{"compound": "Si", "space_group": "Fd-3m", "system": "cleavage through a sheet of Te on Si sites in the (111) plane, 1.95 Te per nm² or 1 per 4 primitive cells of the plane, neutral cell, cut between atomic planes 2.36 Å apart", "method": "r²SCAN+rVV10 on r²SCAN geometries", "remark": "not checked against measurements", "change in unrelaxed cleavage energy per Te atom with respect to the pristine crystal [eV]": -2.63, "σ_max of the rigid traction–separation curve (estimated at the r²SCAN peak position) [GPa]": 17.5, "relative change in maximum cleavage stress with respect to the pristine crystal, estimated at the separation where the r²SCAN traction peaks [%]": -23.0}
{"compound": "reaction SiH2ClBr(g) + e⁻ → SiH2Cl⁺(g) + Br⁻(g) + e⁻", "method": "ωB97M-V//ωB97X-D3(BJ)", "remark": "not checked against measurements", "reaction threshold energy from thermochemistry at 0 K [eV]": 8.48}
{"compound": "Zn and Hf co-doped wurtzite AlN (8.33% and 8.33% of cation sites, respectively)", "system": "(0001) growth plane, +1% biaxial strain, disorder represented by a single quasi-random Al40Zn4Hf4N48 supercell", "method": "HSE06 on r²SCAN+rVV10 geometries", "remark": "this method missed its lab check", "calculated band gap (counting any defect levels) [eV]": 3.72}
{"compound": "wurtzite AlN with Zn on 33.3% of the cation sites and V on 16.7% of the cation sites", "system": "stress-free, one quasi-random Al24Zn16V8N48 cell, lowest unconstrained path found for polarization reversal in 48 formula units", "method": "HSE06 on r²SCAN+rVV10 geometries", "calculated band gap (at the transition state) [eV]": 1.38}
{"compound": "nitrogen substituting for oxygen in amorphous InGaZnO4", "system": "O site, original bond lengths Ga–O 1.89 Å, Zn–O 2.07 and 2.15 Å, In–O 2.13 Å, E_F at the CBM, referenced to ½N2 and ½O2", "method": "r²SCAN", "remark": "a learned potential made the glass; not checked against measurements, and a related check on crystals missed; one site in one model", "E^f (q = +1) [eV]": 5.21, "E^f (q = -1) [eV]": 4.23}
{"compound": "MoSi2", "space_group": "I4/mmm", "system": "Zn on Mo's site, rich limits set by the pure elements or spontaneous vacancies, ignoring other compounds", "method": "r²SCAN", "remark": "not checked against measurements; may not be converged with the cell's size", "Zn impurity formation energy in the Mo-rich limit, referenced to bulk Zn [eV]": 4.15, "Zn impurity formation energy in the Si-rich limit, referenced to bulk Zn [eV]": 2.74}
{"compound": "amorphous 5:1:3 indium-gallium-zinc oxide", "system": "O atom (bonded to 3 In and 1 Zn; 2.66 Å from the defect) at interstitial H (charge -1; as H on metal; nearest metals Zn at 1.7 Å, In at 1.7 Å, Zn at 2.5 Å, In at 3.1 Å and In at 3.3 Å)", "method": "r²SCAN", "remark": "not checked against measurements; a learned potential made the glass; usually not the lowest form at this charge; without the cell's charged background, about 0.2 eV higher per unit of positive charge; with the core hole its sign may differ", "O 1s binding energy shift in the initial-state approximation, relative to the O mean in the pristine film [eV]": 0.06, "O 1s BE shift (initial state only, same atom, defective minus pristine) [eV]": -0.11}
{"compound": "rocksalt MgO/BeO (110) superlattice", "system": "period of 2 + 2 cation layers, stress-free P1 structure, a ≤ b in pseudocubic notation", "method": "r²SCAN+rVV10", "remark": "not checked against measurements; the rock-salt cell is probably only metastable", "lattice parameter a [angstrom]": 4.078, "unit-cell edge length b [angstrom]": 4.080, "c [angstrom]": 4.270, "formula unit volume V_fu [Å3]": 17.69, "greatest deviation of any interaxial angle from 90° [°]": 4.0}
{"compound": "amorphous Si3N4 surface with 4.3 NH2 nm⁻² and 4.3 NH nm⁻²", "system": "reaction [C4H10O3Si]H* + HfCp(NMe2)3 → [C4H10O3Si]Hf(C5H5)(NMe2)2* + HNMe2 (HfCp(NMe2)3 = (cyclopentadienyl)tris(dimethylamido)hafnium) at a full inhibitor layer of butyltrihydroxysilane (bound by Si(nBu)(OH)3 + NH2* → SiC4H11O3* + NH3; 3.4 per nm²), surface cell area 1.16 nm², p = 10 Pa", "method": "transition-state theory on HSE06-D3(BJ)//r²SCAN+rVV10", "remark": "not checked against measurements; an unconfirmed saddle; its edge-sharing tetrahedra may be unusually reactive; one patch of a glass that a learned potential made; the separated products may be too high; the slab has a lower form; with estimated vibrations", "base-10 logarithm of the per-site net rate in s⁻¹ at 150 °C, assuming no competing reactions": -8.7, "base-10 logarithm of the per-site net rate in s⁻¹ at 250 °C, assuming no competing reactions": -8.2, "base-10 logarithm of the per-site net rate in s⁻¹ at 350 °C, assuming no competing reactions": -7.9}
{"compound": "Sc/Ta co-doped tetragonal HfO2 (P42/nmc) with 3.12% Sc and 3.12% Ta on the cation sites", "system": "zero stress, one Hf30ScTaO64 special quasirandom structure (SQS)", "method": "HSE06", "remark": "the same calculation in r2SCAN+rVV10 missed its lab check; the tetragonal cell is distorted, and is tetragonal only on average; the cell is held, and may deform if free; linear only in small fields; functionals disagree widely", "mean strain-clamped static permittivity, electronic plus ionic": 26.9, "smallest principal component of the clamped static dielectric tensor": 17.5, "intermediate principal static dielectric constant (strain-clamped)": 23.5, "largest eigenvalue of the static dielectric tensor at fixed strain": 39.7}
{"compound": "Ni_Te in free-standing monolayer 2H-MoTe2", "method": "dielectric-dependent range-separated hybrid r²SCAN", "remark": "the defect holds the carrier little better than the perfect sheet does; a charge is only barely stable; such values missed their lab check", "(-/2-) level relative to the valence band maximum [eV]": 1.81, "(-/2-) level's depth below the conduction band minimum [eV]": 0.09, "(-1/-2) charge transition level relative to the vacuum level [eV]": -3.59}
{"compound": "a free-standing (0001) film of 8 cation layers cut from α (corundum, R-3c) Al2O3", "system": "indexed on a 4.8 × 4.8 × 13.0 Å cell, in-plane lattice relaxed, with areas as cut, bare", "method": "r²SCAN+rVV10", "remark": "not checked against measurements", "average Bader charge on the cations of cation plane 1, counting inwards from the surface (mean of the two sides) [e]": 2.48, "average Bader charge on the cations of cation plane 2, counting inwards from the surface (mean of the two sides) [e]": 2.52, "average Bader charge on the cations of cation plane 3, counting inwards from the surface (mean of the two sides) [e]": 2.52, "average Bader charge on the cations of cation plane 4, counting inwards from the surface (mean of the two sides) [e]": 2.52}
{"compound": "clean GaSb(110) surface", "system": "reaction In (adatom) + Ga (top layer) → In (top layer) + Ga (adatom) (an adatom's exchange into the top layer), surface supercell of 1.58 nm²", "method": "HSE06-D3(BJ)//r²SCAN+rVV10", "remark": "not checked against measurements", "barrier height [eV]": 1.09, "reverse activation energy [eV]": 0.79}
{"compound": "V-doped 2H-MoSe2 (P63/mmc) with 3.12% of Mo sites substituted (5.0×10²⁰ cm⁻³)", "system": "layered bulk crystal, periodic neutral dopants, pristine r2SCAN+rVV10 cell, no SOC", "method": "TASK on r²SCAN+rVV10 geometries", "remark": "not checked against measurements; the sampled k-points may miss some valleys", "E_V − E_F (undoped host with the same number of holes in jellium) [eV]": 0.253}
{"compound": "intermetallic Mo3Al", "space_group": "Pm-3n", "system": "random vacancies on the Al sublattice, 6.2 defects per 100 lattice sites, i.e. 25% of the Al sublattice", "method": "LDA on PBEsol geometries", "Fermi-level DOS per atom [states/(eV atom)]": 0.58}
{"compound": "platinum incorporated substitutionally at one site in the highest atomic plane of the stepped molybdenum (321) surface", "method": "rev-vdW-DF2", "z(Pt) − z(top atoms of clean surface) [angstrom]": 0.00, "off-centre displacement of the platinum atom [angstrom]": 0.03, "minimum Pt–Mo interatomic distance [angstrom]": 2.61, "Pt Bader charge [e]": -1.07, "Δr_max (host atoms) [angstrom]": 0.10}